DFT results

Q: What does BEEF-vdW give for the (010) surface of Ru2CoNiGe4 (Cm) (9.3 Å film)?
A: The density of states within about 0.2 eV of the Fermi level is 0.578 states/eV per atom.

Task: estimate the DFT-r2SCAN result for the tetragonal NaPoSe2(001) surface (I41/amd) (11.9 Å thick film).
Answer: density of states within about 0.2 eV of the Fermi level 0.226 states/eV per atom

Task: estimate the optB88-vdW result for monoclinic Ag2In3 (C2/m) (remark: doubtful: it relaxed to a cell whose proportions differ from the given one's by over 8%).
Answer: density of states within about 0.2 eV of the Fermi level 0.374 states/eV per atom

Q: What does DFT-r2SCAN give for monoclinic Ta4CS5 (C2/m)?
A: The density of states within about 0.2 eV of the Fermi level is 0.179 states/eV per atom.

Task: estimate the N12 result for monoclinic BaCuSn (C2/m).
Answer: density of states within about 0.2 eV of the Fermi level 0.579 states/eV per atom

Q: What does vdW-DF3-opt1 give for the (10-10) surface of Ti3N (R-3c) (7.3 Å film)?
A: The density of states within about 0.2 eV of the Fermi level is 0.994 states/eV per atom.

Q: What does DFT-r2SCAN give for the full-Heusler MnFe2Ge(110) surface (4.0 Å thick film)?
A: The density of states within about 0.2 eV of the Fermi level is 0.563 states/eV per atom, the spin polarisation near the Fermi level is -13.92 % and the largest spin moment on one atom is 3.980 μB.

Task: estimate the DFT-HSE06 result for the tetragonal Ir2PdSi2(100) surface (P4/mbm) (10.5 Å thick film).
Answer: density of states within about 0.2 eV of the Fermi level 0.328 states/eV per atom